DFT results

DFT-r2SCAN predicts that Er1 K1 O8 S2 [P2_1/c, #14] has a volume of 13.1 Å³/atom.

DFT-r2SCAN gives Y7Ir2Te2 [Imm2] a volume of 27.0 Å³/atom.

r²SCAN+U gives F6 Li1 Mg1 V1 [P4_2nm, #102] a volume of 10.8 Å³/atom.

DFT-r2SCAN predicts that Ba3Ga8 [Immm] has a volume of 25.8 Å³/atom.

DFT-r2SCAN gives Au6 In1 Zn1 [P4/mmm, #123] a volume of 17.6 Å³/atom.

r²SCAN+rVV10 predicts that KSbOSe [Cc] has a volume of 25.9 Å³/atom.

r²SCAN+rVV10 gives Cl5 Cs2 F1 Ru1 [I4mm, #107] a volume of 28.1 Å³/atom.

r²SCAN+rVV10 gives RbNa2Ge2Br7 [Imm2] a volume of 30.1 Å³/atom.

DFT-r2SCAN gives Au5 Cu1 Pd1 [Cmmm, #65] a volume of 17.8 Å³/atom.

r²SCAN+rVV10 predicts that Ba5 P2 [C2/c, #15] has a volume of 39.9 Å³/atom.

DFT-r2SCAN gives Ag1 C4 O12 Zn3 [C2, #5] a volume of 10.2 Å³/atom.

DFT-r2SCAN gives Ag3 F12 K1 Li4 [Im-3, #204] a volume of 11.2 Å³/atom.

r²SCAN+U predicts that Hg1 Ni1 O6 Pu1 [C2/c, #15] has a volume of 13.8 Å³/atom.

DFT-r2SCAN predicts that Cs2 O6 P2 Sr1 [R-3m, #166] has a volume of 17.6 Å³/atom.

r²SCAN+U predicts that Bi3WO7 [C2] has a volume of 14.8 Å³/atom.

r²SCAN+rVV10 gives N2 O6 Zn1 [R3, #146] a volume of 10.5 Å³/atom.